According to DFT (r2SCAN), AlSbO4 (P2_1/c, monoclinic) has a bulk modulus B0 of 215 GPa.
As measured, SnTi2C (P63/mmc) has a bulk modulus of 152 GPa (MAX phase). At the DFT (PBEsol) level, SnTi2C MAX phase shows a bulk modulus B0 of 149 GPa.
At the DFT (r2SCAN) level, Al7YN8 (Cm, monoclinic) shows a bulk modulus B0 of 188 GPa.
According to DFT (r2SCAN), Al3Zn5Ag3 (P3m1, trigonal) has a bulk modulus B0 of 97 GPa.